ClCu2Na4S7Ti2 (space group Pmm2), middle dopant pair by PBEsol (remark: doubtful: the cells may differ in a second way, such as a distortion that only some of them made, so their differences needn't come from the stated change) → E_int of the pair (< 0 for attraction) 0.055 eV
Zr4Nb2CN5 (space group P2/m), close pair by r²SCAN (remark: doubtful) → E_int of the pair (< 0 for attraction) 0.125 eV
GeO7PSn3 (space group Pmm2), middle dopant pair by PBEsol (remark: doubtful: it includes the strain energy of another functional's geometry) → E_int of the pair (< 0 for attraction) -1.473 eV
Ge14InSi3 (space group P31m), short dopant–dopant distance by r²SCAN (remark: doubtful: the reference from which the result counts may be unsound) → E_int of the pair (< 0 for attraction) 0.460 eV
Ga6In2SbSe5Te2 (space group Pm), short dopant–dopant distance by r2SCAN+D4 (remark: doubtful: it includes the strain energy of another functional's geometry) → E_int of the pair (< 0 for attraction) -0.022 eV
Cl2Se16Sn9 (space group C2/m), short dopant–dopant distance by PBE+D3(BJ) (remark: doubtful) → E_int of the pair (< 0 for attraction) -0.036 eV
Al2B12CN13 (space group P1), distant pair by LDA (remark: doubtful: it includes the strain energy of another functional's geometry) → E_int of the pair (< 0 for attraction) -0.541 eV
Co2Fe3MnNi10 (space group Pmm2), distant pair by SevenNet-0 (machine-learned potential) (remark: doubtful: the cells may differ in a second way, such as a distortion that only some of them made, so their differences needn't come from the stated change) → E_int of the pair (< 0 for attraction) -0.204 eV
C8NSi9 (space group Cm), middle dopant pair by PET-MAD-S 1.6 (machine-learned potential) → E_int of the pair (< 0 for attraction) 0.685 eV
BC15, isolated sheet, distant pair by MACE-MPA-0 (machine-learned potential) → E_int of the pair (< 0 for attraction) 0.005 eV
B2Si13Sn15 (space group P1), far pair by LDA (remark: doubtful: it includes the strain energy of another functional's geometry) → E_int of the pair (< 0 for attraction) 0.018 eV
Ti2Sn2AsSe7 (space group P3m1), far pair by PET-MAD-S 1.6 (machine-learned potential) (remark: doubtful: it includes the strain energy of another functional's geometry) → E_int of the pair (< 0 for attraction) -0.044 eV
Ga2Si16W9 (space group P1), short dopant–dopant distance by r2SCAN+SOC (remark: doubtful: it includes the strain energy of another functional's geometry) → E_int of the pair (< 0 for attraction) 0.119 eV
Al2Ge21Si13Sn6 (space group P1), distant pair by PET-OMat-S (machine-learned potential) → E_int of the pair (< 0 for attraction) 0.066 eV
Al19Ca6Cu3Sn2 (space group P1), short dopant–dopant distance by MACE-MPA-0 (machine-learned potential) → E_int of the pair (< 0 for attraction) 0.383 eV
AlSn7Te8 (space group Fmm2), close pair by LDA (remark: doubtful) → E_int of the pair (< 0 for attraction) 0.210 eV
Ge3N7SeSi3 (space group R3), distant pair by PBEsol → E_int of the pair (< 0 for attraction) -0.013 eV
Hf5AlN8 (space group I-4m2), far pair by PBEsol → E_int of the pair (< 0 for attraction) -0.029 eV
Ga2Al6SiN7 (space group Fmm2), close pair by PBE+D3(BJ) (remark: doubtful: it includes the strain energy of another functional's geometry) → E_int of the pair (< 0 for attraction) -4.118 eV
ClTe8Zn9 (space group Cm), middle dopant pair by PBE+D4+U (remark: doubtful: it includes the strain energy of another functional's geometry) → E_int of the pair (< 0 for attraction) 0.060 eV